DFT results

Crystal, Symmetry, Case, Functional, Remark, Result
atomic H adsorbed on Co/Si-terminated CoSi(100) precovered with 3.2 Me-amd per nm², -, "1.56 nm² cell, Me-amd: N,N'-dimethylacetamidinate", RPBE//rev-vdW-DF2, the same calculation in rev-vdW-DF2 missed its lab check on clean surfaces; the layer rearranges into a lower form than its reference, "ΔE_form, H2(g) reference -0.17 eV"
tantalum mononitride, "Fm-3m, cubic", "decohesion between adjacent (100) planes, cleaved between atomic layers 2.20 Å apart, each surface terminated by both Ta and N", r2SCAN, "not checked against measurements; in r2SCAN the structure is unstable, or nearly so, even before it's strained; r2SCAN probably overstates the clean faces' magnetism; the slab has begun to turn into another phase", unrelaxed cleavage energy (total for both faces) 3.74 J/m^2; ideal work of separation per severed bond (no relaxation) 1.13 eV
solid Yb(C12H26N5)(C5H5)2 (C12H26N5 has SMILES CC(C)N=C(N=C(N(C)C)N(C)C)[N-]C(C)C), -, P-1 molecular crystal with 2 formula units in the primitive unit cell, r²SCAN+rVV10//rev-vdW-DF2, the same calculation in rev-vdW-DF2 missed its lab check on differences between like compounds, static sublimation energy without vibrational contributions 154.5 kJ/mol; estimated sublimation enthalpy ΔH_sub at 298 K (static ΔE_sub − 2RT) 149.5 kJ/mol
amorphous In-Ga-Zn oxide (In:Ga:Zn = 2:3:1), -, "O atom (bonded to 2 In, 1 Ga and 1 Zn; 3.14 Å from the defect) at interstitial H (charge +1; as a hydroxyl; nearest metals Ga at 2.3 Å, Ga at 2.5 Å, Ga at 2.5 Å, Ga at 2.9 Å and Zn at 3.0 Å)", r2SCAN, "not checked against measurements; a learned potential made the glass; includes a lasting rearrangement of the glass; without the cell's charged background, about 0.2 eV higher per unit of positive charge; with the core hole its sign may differ", "ΔEB(O 1s, initial state) with respect to the pristine-film O average 0.48 eV; defect-induced initial-state shift in the O 1s binding energy of the same atom 0.35 eV"